CHGNet 0.3.0 (machine-learned potential) run on beta-SrSi2 [I41/amd], +2.4% uniaxial strain along [001] finished: energy relative to the unstrained cell = 1.563 meV/atom, uniaxial stress, positive in tension = 0.939 GPa
rigid-ion Morse (force field) run on cubic perovskite barium zirconium oxide, +2.4% biaxial strain in the (110) plane, other dimensions held finished: energy relative to the unstrained cell = 20.93 meV/atom, mean in-plane stress, positive in tension = 8.875 GPa